Relaxed structures from a DFT study of Mo at the Σ27 (115)[1-10] symmetric tilt grain boundary in fcc Cu

They can include metastable forms and reference structures, such as a clean host or a free molecule. Learned potentials proposed many of the starting structures, and made any amorphous part.

A periodic cell (Cu215Mo, net moment 1 μB), relaxed in r2SCAN with the first 30 atoms held:
216
Lattice="7.5851 0 0 0 13.1378 0 0 0 24.9664" pbc="T T T"
Cu 0 7.559 0.283
Cu 2.528 7.559 0.283
Cu 5.057 7.559 0.283
Cu 1.264 2.945 0.716
Cu 3.793 2.945 0.716
Cu 6.321 2.945 0.716
Cu 1.264 5.498 1.005
Cu 3.793 5.498 1.005
Cu 6.321 5.498 1.005
Cu 0 10.713 0.956
Cu 2.528 10.713 0.956
Cu 5.057 10.713 0.956
Cu 1.264 12.79 1.396
Cu 3.793 12.79 1.396
Cu 6.321 12.79 1.396
Cu 1.264 6.221 23.57
Cu 3.793 6.221 23.57
Cu 6.321 6.221 23.57
Cu 0 4.144 24.01
Cu 2.528 4.144 24.01
Cu 5.057 4.144 24.01
Cu 1.264 12.067 23.961
Cu 3.793 12.067 23.961
Cu 6.321 12.067 23.961
Cu 1.264 9.514 24.25
Cu 3.793 9.514 24.25
Cu 6.321 9.514 24.25
Cu 0 0.99 24.683
Cu 2.528 0.99 24.683
Cu 5.057 0.99 24.683
Cu 1.263 8.717 2.036
Cu 3.789 8.717 2.035
Cu 6.316 8.717 2.036
Cu 0.003 1.589 2.288
Cu 2.531 1.589 2.286
Cu 5.061 1.589 2.286
Cu 2.525 4.087 2.632
Cu 5.054 4.086 2.633
Cu 7.582 4.087 2.632
Cu 2.521 6.681 3.006
Cu 5.049 6.683 3.006
Cu 7.578 6.68 3.006
Cu 1.26 10.968 3.086
Cu 3.79 10.968 3.078
Cu 6.319 10.969 3.087
Cu 1.268 0.127 3.817
Cu 3.796 0.125 3.813
Cu 6.325 0.126 3.817
Cu 1.261 2.539 4.234
Cu 3.79 2.537 4.229
Cu 6.318 2.539 4.234
Cu 2.526 9.144 4.181
Cu 5.045 9.143 4.18
Cu 7.578 9.135 4.173
Cu 1.256 4.979 4.596
Cu 3.784 4.979 4.596
Cu 6.312 4.979 4.596
Cu 1.253 7.337 5.243
Cu 3.779 7.337 5.246
Cu 6.305 7.337 5.242
Cu 2.529 11.616 5.153
Cu 5.05 11.616 5.154
Cu 7.582 11.616 5.158
Cu 2.528 0.897 5.809
Cu 5.052 0.896 5.808
Cu 7.583 0.896 5.811
Cu 2.521 3.287 6.231
Cu 5.043 3.286 6.232
Cu 7.574 3.286 6.23
Cu 6.31 9.854 6.25
Cu 1.255 9.855 6.25
Cu 3.782 9.865 6.268
Cu 2.514 5.671 6.665
Cu 5.039 5.669 6.665
Cu 7.568 5.67 6.66
Cu 1.263 12.361 7.233
Cu 3.785 12.359 7.241
Cu 6.308 12.359 7.234
Cu 2.51 8.09 7.332
Cu 5.041 8.089 7.331
Cu 7.569 8.082 7.327
Cu 1.262 1.599 7.869
Cu 3.784 1.579 7.877
Cu 6.306 1.598 7.868
Cu 1.247 4.033 8.233
Cu 3.774 4.014 8.239
Cu 6.305 4.032 8.234
Cu 7.572 10.547 8.335
Cu 2.51 10.569 8.349
Cu 5.047 10.568 8.346
Cu 1.244 6.435 8.662
Cu 3.771 6.434 8.662
Cu 6.299 6.436 8.662
Cu 1.245 8.711 9.419
Cu 3.774 8.723 9.416
Cu 6.302 8.711 9.419
Cu 2.547 13.008 9.504
Cu 5.024 13.005 9.501
Mo 7.58 13.014 9.516
Cu 2.51 2.473 9.845
Cu 5.044 2.473 9.844
Cu 7.569 2.515 9.85
Cu 2.504 4.965 10.18
Cu 5.033 4.965 10.18
Cu 7.561 4.989 10.186
Cu 1.255 10.917 10.518
Cu 6.299 10.921 10.513
Cu 3.777 10.952 10.499
Cu 1.25 6.89 11.099
Cu 3.773 6.88 11.094
Cu 6.294 6.892 11.099
Cu 1.253 1.134 11.524
Cu 3.778 1.105 11.494
Cu 6.3 1.129 11.524
Cu 2.515 8.943 11.57
Cu 5.03 8.945 11.567
Cu 7.565 8.939 11.569
Cu 3.769 3.632 11.761
Cu 1.24 3.653 11.773
Cu 6.298 3.651 11.773
Cu 2.506 12.19 12.198
Cu 5.045 12.188 12.2
Cu 7.567 12.188 12.209
Cu 2.512 5.576 12.787
Cu 5.034 5.575 12.789
Cu 7.565 5.582 12.789
Cu 1.241 10.206 13.195
Cu 3.77 10.224 13.184
Cu 6.3 10.207 13.194
Cu 2.507 2.484 13.471
Cu 5.032 2.485 13.472
Cu 7.563 2.487 13.475
Cu 1.25 7.637 13.51
Cu 3.778 7.636 13.51
Cu 6.303 7.637 13.511
Cu 1.244 0.392 13.896
Cu 3.773 0.391 13.881
Cu 6.302 0.392 13.897
Cu 1.246 4.462 14.561
Cu 3.774 4.464 14.569
Cu 6.303 4.462 14.562
Cu 2.502 11.578 14.759
Cu 5.033 11.577 14.759
Cu 7.559 11.572 14.765
Cu 2.517 9.08 15.115
Cu 5.038 9.08 15.115
Cu 7.569 9.075 15.118
Cu 2.515 6.496 15.512
Cu 5.046 6.496 15.515
Cu 7.573 6.494 15.512
Cu 1.244 2.192 15.594
Cu 3.771 2.192 15.598
Cu 6.299 2.192 15.595
Cu 1.236 13.028 16.305
Cu 3.766 13.03 16.302
Cu 6.294 13.028 16.305
Cu 2.512 4.014 16.69
Cu 5.044 4.014 16.69
Cu 7.57 4.016 16.688
Cu 1.247 10.621 16.717
Cu 3.774 10.625 16.713
Cu 6.302 10.622 16.718
Cu 1.256 8.191 17.091
Cu 3.783 8.191 17.091
Cu 6.311 8.192 17.091
Cu 2.508 1.523 17.664
Cu 5.038 1.523 17.664
Cu 7.566 1.524 17.663
Cu 1.257 5.83 17.73
Cu 3.786 5.828 17.726
Cu 6.315 5.83 17.729
Cu 5.038 12.25 18.302
Cu 2.509 12.25 18.302
Cu 7.566 12.251 18.302
Cu 1.252 3.288 18.746
Cu 3.781 3.289 18.743
Cu 6.312 3.288 18.746
Cu 2.521 9.868 18.725
Cu 5.045 9.869 18.725
Cu 7.575 9.869 18.725
Cu 2.527 7.484 19.154
Cu 5.054 7.484 19.154
Cu 7.583 7.485 19.155
Cu 1.249 0.768 19.742
Cu 3.778 0.767 19.738
Cu 6.307 0.768 19.742
Cu 2.526 5.066 19.8
Cu 5.054 5.066 19.8
Cu 7.582 5.066 19.802
Cu 1.254 11.547 20.365
Cu 3.783 11.548 20.365
Cu 6.311 11.547 20.367
Cu 1.263 9.114 20.729
Cu 3.79 9.113 20.732
Cu 6.318 9.114 20.73
Cu 2.522 2.572 20.803
Cu 5.049 2.572 20.803
Cu 7.578 2.571 20.806
Cu 1.27 6.704 21.149
Cu 3.798 6.704 21.149
Cu 6.326 6.703 21.149
Cu 1.263 4.407 21.877
Cu 3.791 4.408 21.877
Cu 6.319 4.407 21.877
Cu 2.522 0.108 21.967
Cu 5.05 0.108 21.968
Cu 7.578 0.108 21.97
Cu 2.525 10.658 22.332
Cu 5.053 10.657 22.333
Cu 7.582 10.655 22.332
Cu 0.004 8.161 22.677
Cu 2.532 8.161 22.679
Cu 5.061 8.161 22.679
Cu 1.263 2.151 22.936
Cu 3.79 2.151 22.935
Cu 6.318 2.151 22.937

A periodic cell (Cu215Mo, net moment 0.3 μB), relaxed in r2SCAN with the first 30 atoms held:
216
Lattice="7.5851 0 0 0 13.1378 0 0 0 24.9664" pbc="T T T"
Cu 0 7.559 0.283
Cu 2.528 7.559 0.283
Cu 5.057 7.559 0.283
Cu 1.264 2.945 0.716
Cu 3.793 2.945 0.716
Cu 6.321 2.945 0.716
Cu 1.264 5.498 1.005
Cu 3.793 5.498 1.005
Cu 6.321 5.498 1.005
Cu 0 10.713 0.956
Cu 2.528 10.713 0.956
Cu 5.057 10.713 0.956
Cu 1.264 12.79 1.396
Cu 3.793 12.79 1.396
Cu 6.321 12.79 1.396
Cu 1.264 6.221 23.57
Cu 3.793 6.221 23.57
Cu 6.321 6.221 23.57
Cu 0 4.144 24.01
Cu 2.528 4.144 24.01
Cu 5.057 4.144 24.01
Cu 1.264 12.067 23.961
Cu 3.793 12.067 23.961
Cu 6.321 12.067 23.961
Cu 1.264 9.514 24.25
Cu 3.793 9.514 24.25
Cu 6.321 9.514 24.25
Cu 0 0.99 24.683
Cu 2.528 0.99 24.683
Cu 5.057 0.99 24.683
Cu 1.261 8.723 2.025
Cu 3.79 8.721 2.024
Cu 6.317 8.722 2.023
Cu 0.004 1.596 2.287
Cu 2.53 1.596 2.286
Cu 5.06 1.596 2.284
Cu 2.526 4.096 2.634
Cu 5.055 4.098 2.634
Cu 7.583 4.097 2.635
Cu 2.522 6.687 3
Cu 5.05 6.684 3.005
Cu 7.578 6.686 3.002
Cu 1.262 10.979 3.083
Cu 3.789 10.975 3.083
Cu 6.321 10.975 3.083
Cu 1.266 0.139 3.81
Cu 3.793 0.139 3.808
Cu 6.324 0.14 3.808
Cu 1.262 2.559 4.231
Cu 3.789 2.558 4.229
Cu 6.32 2.558 4.229
Cu 2.522 9.143 4.154
Cu 5.05 9.138 4.152
Cu 7.578 9.142 4.154
Cu 1.256 4.994 4.605
Cu 3.783 4.993 4.605
Cu 6.314 4.993 4.606
Cu 2.524 11.636 5.149
Cu 5.053 11.632 5.138
Cu 7.582 11.637 5.15
Cu 1.252 7.349 5.24
Cu 3.777 7.352 5.237
Cu 6.31 7.353 5.239
Cu 2.522 0.93 5.794
Cu 5.053 0.928 5.787
Cu 7.582 0.93 5.795
Cu 2.517 3.319 6.239
Cu 5.046 3.321 6.229
Cu 7.576 3.319 6.24
Cu 1.254 9.859 6.209
Cu 3.786 9.863 6.213
Cu 6.306 9.863 6.213
Cu 2.511 5.7 6.679
Cu 5.04 5.709 6.67
Cu 7.569 5.701 6.679
Cu 1.256 12.404 7.206
Cu 3.788 12.402 7.194
Cu 6.308 12.401 7.195
Cu 2.511 8.112 7.321
Cu 5.039 8.112 7.323
Cu 7.567 8.113 7.321
Cu 3.783 1.647 7.837
Cu 6.305 1.646 7.837
Cu 1.252 1.643 7.853
Cu 3.783 4.082 8.244
Cu 6.294 4.081 8.244
Cu 1.246 4.079 8.253
Cu 2.514 10.598 8.264
Cu 5.041 10.601 8.277
Cu 7.57 10.598 8.264
Cu 1.24 6.492 8.685
Cu 3.772 6.484 8.685
Cu 6.296 6.483 8.684
Cu 1.245 8.803 9.398
Cu 3.768 8.79 9.393
Cu 6.306 8.789 9.392
Cu 2.532 13.083 9.369
Cu 5.043 13.064 9.381
Cu 7.553 13.078 9.373
Cu 2.529 2.526 9.82
Cu 5.038 2.491 9.831
Cu 7.548 2.525 9.819
Cu 2.508 5.029 10.213
Cu 5.032 5.005 10.216
Cu 7.557 5.028 10.214
Cu 1.247 11.122 10.388
Cu 3.77 11.076 10.392
Cu 6.307 11.074 10.393
Cu 1.246 6.986 11.106
Cu 3.777 6.985 11.105
Cu 6.3 6.985 11.104
Cu 3.798 0.981 11.422
Cu 6.279 0.981 11.421
Mo 1.247 1.006 11.465
Cu 2.506 9.096 11.511
Cu 5.036 9.094 11.506
Cu 7.566 9.092 11.512
Cu 1.239 3.637 11.753
Cu 3.764 3.59 11.755
Cu 6.3 3.588 11.753
Cu 5.036 12.05 12.244
Cu 2.521 12.024 12.277
Cu 7.553 12.027 12.276
Cu 2.514 5.583 12.746
Cu 5.04 5.557 12.733
Cu 7.565 5.585 12.747
Cu 1.242 10.117 13.292
Cu 3.778 10.11 13.293
Cu 6.29 10.113 13.289
Cu 2.496 2.412 13.436
Cu 5.032 2.401 13.424
Cu 7.569 2.409 13.437
Cu 1.25 7.61 13.521
Cu 3.786 7.602 13.523
Cu 6.299 7.604 13.523
Cu 1.242 0.309 13.936
Cu 3.767 0.329 13.86
Cu 6.303 0.329 13.862
Cu 1.246 4.417 14.501
Cu 3.778 4.416 14.501
Cu 6.299 4.416 14.502
Cu 2.507 11.517 14.819
Cu 5.033 11.538 14.799
Cu 7.559 11.518 14.818
Cu 2.515 9.01 15.171
Cu 5.041 9.011 15.181
Cu 7.566 9.011 15.17
Cu 2.517 6.438 15.512
Cu 5.044 6.439 15.526
Cu 7.571 6.439 15.511
Cu 1.242 2.152 15.576
Cu 3.775 2.158 15.559
Cu 6.294 2.159 15.561
Cu 1.239 12.991 16.34
Cu 3.768 13.008 16.303
Cu 6.295 13.007 16.304
Cu 2.514 3.989 16.638
Cu 7.568 3.99 16.638
Cu 5.041 3.993 16.651
Cu 3.781 10.589 16.75
Cu 6.3 10.59 16.75
Cu 1.247 10.577 16.75
Cu 1.254 8.14 17.121
Cu 3.779 8.146 17.128
Cu 6.315 8.147 17.129
Cu 2.512 1.51 17.647
Cu 5.037 1.512 17.649
Cu 7.563 1.51 17.648
Cu 1.256 5.781 17.739
Cu 3.782 5.785 17.739
Cu 6.314 5.785 17.74
Cu 2.517 12.228 18.314
Cu 5.039 12.234 18.308
Cu 7.562 12.228 18.315
Cu 1.253 3.281 18.718
Cu 3.781 3.282 18.72
Cu 6.31 3.282 18.72
Cu 2.52 9.841 18.746
Cu 5.048 9.846 18.748
Cu 7.577 9.841 18.746
Cu 0 7.453 19.174
Cu 2.523 7.453 19.174
Cu 5.054 7.454 19.171
Cu 1.25 0.758 19.728
Cu 3.778 0.76 19.73
Cu 6.307 0.759 19.73
Cu 2.525 5.04 19.816
Cu 5.053 5.042 19.817
Cu 7.582 5.04 19.814
Cu 1.255 11.535 20.371
Cu 3.785 11.538 20.375
Cu 6.311 11.538 20.375
Cu 1.262 9.098 20.745
Cu 3.791 9.1 20.743
Cu 6.319 9.1 20.743
Cu 2.521 2.565 20.792
Cu 5.05 2.566 20.791
Cu 7.579 2.565 20.791
Cu 1.269 6.685 21.162
Cu 3.796 6.688 21.159
Cu 6.326 6.688 21.159
Cu 1.262 4.393 21.884
Cu 3.791 4.394 21.886
Cu 6.319 4.394 21.885
Cu 2.52 0.103 21.962
Cu 5.049 0.105 21.958
Cu 7.578 0.102 21.962
Cu 2.526 10.652 22.337
Cu 5.054 10.651 22.34
Cu 7.582 10.652 22.337
Cu 0.004 8.155 22.684
Cu 2.532 8.155 22.684
Cu 5.061 8.155 22.683
Cu 1.262 2.142 22.93
Cu 3.79 2.143 22.931
Cu 6.318 2.142 22.93

A periodic cell (Cu215Mo), relaxed in r2SCAN with the first 30 atoms held:
216
Lattice="7.5851 0 0 0 13.1378 0 0 0 24.9664" pbc="T T T"
Cu 0 7.559 0.283
Cu 2.528 7.559 0.283
Cu 5.057 7.559 0.283
Cu 1.264 2.945 0.716
Cu 3.793 2.945 0.716
Cu 6.321 2.945 0.716
Cu 1.264 5.498 1.005
Cu 3.793 5.498 1.005
Cu 6.321 5.498 1.005
Cu 0 10.713 0.956
Cu 2.528 10.713 0.956
Cu 5.057 10.713 0.956
Cu 1.264 12.79 1.396
Cu 3.793 12.79 1.396
Cu 6.321 12.79 1.396
Cu 1.264 6.221 23.57
Cu 3.793 6.221 23.57
Cu 6.321 6.221 23.57
Cu 0 4.144 24.01
Cu 2.528 4.144 24.01
Cu 5.057 4.144 24.01
Cu 1.264 12.067 23.961
Cu 3.793 12.067 23.961
Cu 6.321 12.067 23.961
Cu 1.264 9.514 24.25
Cu 3.793 9.514 24.25
Cu 6.321 9.514 24.25
Cu 0 0.99 24.683
Cu 2.528 0.99 24.683
Cu 5.057 0.99 24.683
Cu 1.261 8.719 2.03
Cu 3.787 8.72 2.026
Cu 6.321 8.719 2.027
Cu 0.003 1.588 2.287
Cu 2.531 1.588 2.287
Cu 5.06 1.59 2.286
Cu 2.525 4.088 2.631
Cu 5.055 4.086 2.632
Cu 7.583 4.087 2.631
Cu 2.522 6.68 3.002
Cu 5.049 6.679 2.996
Cu 7.577 6.679 3.003
Cu 1.263 10.971 3.088
Cu 3.791 10.973 3.089
Cu 6.319 10.973 3.089
Cu 1.267 0.126 3.815
Cu 3.795 0.13 3.815
Cu 6.324 0.13 3.815
Cu 5.05 9.132 4.147
Cu 1.261 2.54 4.229
Cu 3.789 2.541 4.231
Cu 6.319 2.541 4.232
Cu 2.521 9.135 4.163
Cu 7.579 9.136 4.164
Cu 1.257 4.975 4.601
Cu 3.784 4.982 4.596
Cu 6.313 4.982 4.596
Cu 1.251 7.331 5.232
Cu 3.785 7.339 5.237
Cu 6.303 7.339 5.236
Cu 2.526 11.625 5.166
Cu 5.054 11.627 5.163
Cu 7.584 11.625 5.166
Cu 2.519 0.901 5.81
Cu 5.051 0.906 5.807
Cu 7.584 0.901 5.81
Cu 2.517 3.288 6.234
Cu 5.045 3.301 6.226
Cu 7.575 3.289 6.233
Cu 1.254 9.844 6.223
Cu 3.791 9.844 6.216
Cu 6.303 9.844 6.217
Cu 2.517 5.672 6.665
Cu 5.041 5.681 6.667
Cu 7.564 5.673 6.664
Cu 3.789 12.379 7.236
Cu 6.31 12.378 7.234
Cu 2.515 8.081 7.314
Cu 5.04 8.096 7.336
Cu 7.566 8.08 7.314
Cu 1.258 12.369 7.256
Cu 1.25 1.602 7.869
Cu 3.787 1.615 7.856
Cu 6.3 1.617 7.855
Cu 1.245 4.027 8.239
Cu 3.776 4.042 8.238
Cu 6.301 4.041 8.239
Cu 2.53 10.549 8.28
Cu 7.557 10.546 8.279
Cu 5.043 10.571 8.308
Cu 1.242 6.426 8.655
Cu 3.769 6.454 8.673
Cu 6.3 6.454 8.674
Cu 1.248 8.71 9.394
Cu 3.772 8.748 9.419
Cu 6.307 8.749 9.417
Cu 2.544 13.067 9.434
Cu 7.545 13.068 9.43
Cu 5.045 13.05 9.465
Cu 2.514 2.486 9.837
Cu 5.038 2.475 9.836
Cu 7.564 2.487 9.838
Cu 2.504 4.979 10.189
Cu 5.034 4.976 10.186
Cu 7.562 4.982 10.19
Mo 1.249 11.039 10.486
Cu 3.797 11.019 10.465
Cu 6.287 11.021 10.463
Cu 1.246 6.903 11.09
Cu 3.781 6.905 11.099
Cu 6.294 6.905 11.1
Cu 1.247 1.023 11.443
Cu 3.776 1.087 11.491
Cu 6.305 1.087 11.492
Cu 5.037 8.989 11.544
Cu 2.51 8.959 11.565
Cu 7.566 8.962 11.559
Cu 1.24 3.597 11.745
Cu 3.767 3.616 11.75
Cu 6.299 3.617 11.75
Cu 5.041 12.174 12.239
Cu 2.554 12.185 12.289
Cu 7.526 12.183 12.293
Cu 2.508 5.565 12.764
Cu 5.039 5.55 12.768
Cu 7.57 5.566 12.763
Cu 1.241 10.211 13.207
Cu 3.772 10.189 13.214
Cu 6.3 10.187 13.213
Cu 2.506 2.482 13.465
Cu 5.035 2.484 13.463
Cu 7.563 2.483 13.466
Cu 1.252 7.63 13.507
Cu 3.784 7.618 13.51
Cu 6.305 7.619 13.507
Cu 1.248 0.402 13.897
Cu 3.791 0.41 13.918
Cu 6.29 0.412 13.92
Cu 1.247 4.465 14.555
Cu 3.774 4.467 14.556
Cu 6.306 4.469 14.556
Cu 2.507 11.575 14.787
Cu 5.035 11.576 14.77
Cu 7.56 11.574 14.789
Cu 2.513 9.067 15.126
Cu 5.043 9.069 15.117
Cu 7.572 9.066 15.127
Cu 2.517 6.494 15.516
Cu 5.047 6.49 15.522
Cu 7.576 6.494 15.518
Cu 1.244 2.198 15.595
Cu 3.775 2.205 15.601
Cu 6.298 2.206 15.601
Cu 1.24 13.035 16.314
Cu 3.769 13.034 16.315
Cu 6.295 13.034 16.317
Cu 2.516 4.023 16.685
Cu 5.043 4.027 16.69
Cu 7.572 4.023 16.685
Cu 1.248 10.62 16.723
Cu 3.779 10.621 16.723
Cu 6.302 10.621 16.723
Cu 1.255 8.19 17.101
Cu 3.787 8.191 17.098
Cu 6.31 8.191 17.099
Cu 2.51 1.53 17.669
Cu 5.039 1.527 17.668
Cu 7.568 1.53 17.668
Cu 1.259 5.831 17.733
Cu 3.786 5.832 17.736
Cu 6.317 5.831 17.737
Cu 5.039 12.249 18.308
Cu 2.512 12.253 18.308
Cu 7.568 12.253 18.307
Cu 1.255 3.297 18.741
Cu 3.784 3.294 18.744
Cu 6.311 3.295 18.743
Cu 2.519 9.87 18.728
Cu 5.048 9.868 18.731
Cu 7.575 9.871 18.729
Cu 2.528 7.487 19.16
Cu 5.055 7.485 19.163
Cu 7.584 7.488 19.16
Cu 1.251 0.771 19.743
Cu 3.78 0.769 19.744
Cu 6.307 0.769 19.744
Cu 2.528 5.067 19.805
Cu 5.056 5.068 19.808
Cu 7.584 5.067 19.805
Cu 3.785 11.55 20.372
Cu 6.311 11.549 20.372
Cu 1.255 11.55 20.369
Cu 1.262 9.116 20.734
Cu 3.789 9.115 20.733
Cu 6.32 9.115 20.734
Cu 2.522 2.576 20.801
Cu 5.05 2.574 20.805
Cu 7.58 2.576 20.801
Cu 1.27 6.703 21.15
Cu 3.797 6.704 21.153
Cu 6.329 6.704 21.153
Cu 1.263 4.408 21.879
Cu 3.791 4.408 21.88
Cu 6.321 4.408 21.88
Cu 2.521 0.11 21.967
Cu 5.05 0.11 21.975
Cu 7.579 0.11 21.968
Cu 2.525 10.658 22.334
Cu 5.054 10.656 22.337
Cu 7.582 10.658 22.335
Cu 0.005 8.161 22.68
Cu 2.532 8.161 22.68
Cu 5.061 8.161 22.679
Cu 1.262 2.149 22.933
Cu 3.789 2.152 22.936
Cu 6.32 2.152 22.936

A periodic cell (Cu215Mo), relaxed in r2SCAN with the first 30 atoms held:
216
Lattice="7.5851 0 0 0 13.1378 0 0 0 24.9664" pbc="T T T"
Cu 0 7.559 0.283
Cu 2.528 7.559 0.283
Cu 5.057 7.559 0.283
Cu 1.264 2.945 0.716
Cu 3.793 2.945 0.716
Cu 6.321 2.945 0.716
Cu 1.264 5.498 1.005
Cu 3.793 5.498 1.005
Cu 6.321 5.498 1.005
Cu 0 10.713 0.956
Cu 2.528 10.713 0.956
Cu 5.057 10.713 0.956
Cu 1.264 12.79 1.396
Cu 3.793 12.79 1.396
Cu 6.321 12.79 1.396
Cu 1.264 6.221 23.57
Cu 3.793 6.221 23.57
Cu 6.321 6.221 23.57
Cu 0 4.144 24.01
Cu 2.528 4.144 24.01
Cu 5.057 4.144 24.01
Cu 1.264 12.067 23.961
Cu 3.793 12.067 23.961
Cu 6.321 12.067 23.961
Cu 1.264 9.514 24.25
Cu 3.793 9.514 24.25
Cu 6.321 9.514 24.25
Cu 0 0.99 24.683
Cu 2.528 0.99 24.683
Cu 5.057 0.99 24.683
Cu 1.26 8.722 2.03
Cu 3.789 8.718 2.034
Cu 6.319 8.722 2.031
Cu 0.003 1.592 2.286
Cu 2.53 1.595 2.286
Cu 5.061 1.595 2.286
Cu 2.525 4.093 2.632
Cu 5.055 4.093 2.632
Cu 7.582 4.093 2.635
Cu 2.519 6.682 3.002
Cu 5.052 6.682 3.003
Cu 7.578 6.683 3.005
Cu 1.26 10.977 3.085
Cu 3.79 10.971 3.09
Cu 6.32 10.976 3.086
Cu 1.265 0.136 3.814
Cu 3.794 0.13 3.8
Cu 6.321 0.136 3.814
Cu 3.79 2.549 4.227
Cu 1.261 2.55 4.233
Cu 6.319 2.55 4.233
Cu 2.517 9.147 4.166
Cu 5.053 9.147 4.167
Cu 7.578 9.143 4.168
Cu 1.256 4.986 4.605
Cu 3.784 4.989 4.595
Cu 6.313 4.987 4.606
Cu 1.251 7.345 5.237
Cu 6.307 7.345 5.237
Cu 3.779 7.351 5.227
Cu 2.525 11.635 5.161
Cu 5.05 11.635 5.16
Cu 7.581 11.631 5.156
Cu 2.533 0.916 5.792
Cu 5.042 0.915 5.793
Cu 7.579 0.916 5.799
Cu 2.522 3.312 6.231
Cu 5.042 3.31 6.231
Cu 7.575 3.306 6.239
Cu 1.253 9.867 6.233
Cu 3.781 9.861 6.23
Cu 6.309 9.867 6.233
Cu 2.518 5.697 6.666
Cu 5.034 5.697 6.666
Cu 7.568 5.692 6.67
Cu 1.255 12.394 7.229
Cu 3.783 12.399 7.237
Cu 6.312 12.392 7.228
Cu 2.511 8.102 7.319
Cu 5.039 8.102 7.318
Cu 7.567 8.103 7.316
Cu 1.272 1.624 7.84
Cu 6.288 1.618 7.843
Cu 3.78 1.624 7.869
Cu 1.261 4.077 8.239
Cu 6.287 4.075 8.238
Cu 3.775 4.054 8.256
Cu 2.512 10.592 8.295
Cu 5.043 10.592 8.296
Cu 7.57 10.585 8.298
Cu 1.244 6.472 8.677
Cu 3.77 6.462 8.676
Cu 6.298 6.471 8.677
Cu 1.246 8.765 9.393
Cu 3.772 8.768 9.391
Cu 6.3 8.764 9.393
Cu 7.572 13.032 9.443
Cu 2.51 13.065 9.458
Cu 5.047 13.064 9.456
Cu 2.534 2.499 9.871
Cu 5.017 2.498 9.87
Mo 7.568 2.509 9.882
Cu 2.505 5.007 10.22
Cu 5.033 5.006 10.219
Cu 7.561 5.049 10.232
Cu 1.248 11.024 10.43
Cu 3.775 11.049 10.415
Cu 6.302 11.023 10.431
Cu 1.255 6.979 11.102
Cu 3.776 6.963 11.095
Cu 6.295 6.98 11.103
Cu 1.276 1.026 11.509
Cu 3.778 1.042 11.485
Cu 6.28 1.022 11.506
Cu 2.514 9.064 11.522
Cu 5.03 9.065 11.522
Cu 7.566 9.055 11.525
Cu 3.768 3.645 11.8
Cu 1.254 3.672 11.83
Cu 6.285 3.67 11.829
Cu 2.52 12.103 12.233
Cu 5.031 12.104 12.232
Cu 7.569 12.123 12.226
Cu 2.517 5.628 12.785
Cu 5.031 5.628 12.785
Cu 7.566 5.628 12.781
Cu 1.242 10.188 13.239
Cu 6.3 10.188 13.239
Cu 3.771 10.172 13.256
Cu 2.506 2.396 13.442
Cu 5.034 2.395 13.441
Cu 7.562 2.385 13.43
Cu 1.25 7.667 13.502
Cu 3.777 7.67 13.504
Cu 6.303 7.666 13.503
Cu 1.251 0.321 13.906
Cu 3.774 0.329 13.889
Cu 6.299 0.322 13.905
Cu 1.247 4.411 14.503
Cu 3.774 4.397 14.492
Cu 6.301 4.412 14.504
Cu 2.507 11.538 14.809
Cu 5.033 11.54 14.808
Cu 7.562 11.541 14.808
Cu 7.569 9.049 15.146
Cu 2.508 9.046 15.156
Cu 5.045 9.046 15.155
Cu 2.519 6.454 15.491
Cu 5.04 6.453 15.49
Cu 7.572 6.457 15.488
Cu 1.24 2.161 15.574
Cu 3.771 2.157 15.576
Cu 6.301 2.161 15.573
Cu 1.239 13.009 16.325
Cu 3.768 13.008 16.32
Cu 6.297 13.009 16.325
Cu 2.516 4 16.645
Cu 5.039 4 16.647
Cu 7.57 4.001 16.644
Cu 1.247 10.597 16.748
Cu 3.777 10.595 16.747
Cu 6.307 10.597 16.748
Cu 1.251 8.156 17.103
Cu 3.782 8.16 17.108
Cu 6.313 8.156 17.104
Cu 2.51 1.517 17.657
Cu 5.038 1.517 17.657
Cu 7.566 1.517 17.66
Cu 1.257 5.799 17.722
Cu 3.785 5.8 17.727
Cu 6.313 5.799 17.721
Cu 2.513 12.236 18.316
Cu 5.04 12.237 18.315
Cu 7.569 12.239 18.32
Cu 1.254 3.291 18.718
Cu 3.781 3.291 18.723
Cu 6.311 3.291 18.717
Cu 7.576 9.848 18.741
Cu 2.519 9.85 18.743
Cu 5.049 9.851 18.744
Cu 2.523 7.464 19.159
Cu 5.055 7.464 19.16
Cu 7.582 7.461 19.163
Cu 1.252 0.763 19.739
Cu 3.779 0.764 19.737
Cu 6.306 0.763 19.739
Cu 2.525 5.053 19.806
Cu 5.055 5.053 19.806
Cu 7.582 5.053 19.805
Cu 1.256 11.54 20.376
Cu 3.784 11.541 20.375
Cu 6.312 11.54 20.376
Cu 1.262 9.103 20.739
Cu 3.79 9.103 20.739
Cu 6.319 9.103 20.741
Cu 2.522 2.574 20.79
Cu 5.051 2.574 20.789
Cu 7.579 2.573 20.788
Cu 1.269 6.693 21.155
Cu 3.796 6.694 21.153
Cu 6.325 6.693 21.155
Cu 1.262 4.4 21.88
Cu 3.791 4.401 21.882
Cu 6.321 4.4 21.88
Cu 2.522 0.106 21.967
Cu 5.05 0.106 21.966
Cu 7.579 0.105 21.966
Cu 2.526 10.651 22.338
Cu 5.054 10.651 22.337
Cu 7.582 10.653 22.338
Cu 0.004 8.157 22.683
Cu 2.532 8.156 22.681
Cu 5.06 8.156 22.682
Cu 1.261 2.146 22.929
Cu 3.791 2.145 22.927
Cu 6.319 2.147 22.929
